First-principles data

Cs5GdO4 (P21/m, monoclinic) by r²SCAN -> calculated direct gap Eg^dir 2.81 eV
KLi2TaTe4 (I-42m, tetragonal) by HSE06 -> calculated direct gap Eg^dir 1.53 eV